Eu3CdO in Pm-3m, No. 221 | r2SCAN meta-GGA | magnetic moment: 4.48 μB/atom
Fe5Pt3 in Cmmm, No. 65 | DFT (PBEsol) | ρ_calc: 13.84 g/cm³ | decomposition energy ΔEd (compound minus competing phases): 56 meV/atom | N(EF): 0.89 per eV per atom
HfCrCo in Amm2, No. 38 | r2SCAN meta-GGA | magnetic moment: 0.70 μB/atom
TbTi2Ga4 in I4/mmm, No. 139 | r2SCAN meta-GGA | ρ_calc: 7.15 g/cm³ | decomposition energy ΔEd (compound minus competing phases): 26 meV/atom | N(EF): 0.51 per eV per atom
Zr4SiN2 in Cmcm, No. 63 | r2SCAN meta-GGA | shear modulus G: 101 GPa | modulus of elasticity: 257 GPa
Hf3Te4 in C2/m | DFT-LDA | magnetic moment: 0.00 μB/atom
BiInTe in P-3m1, No. 164, (10-13) surface plane | r2SCAN meta-GGA | γ_surf: 0.42 J m⁻²
MnPt6Zn5 in Cmmm, No. 65 | r2SCAN meta-GGA | ΔHf: -0.65 eV per atom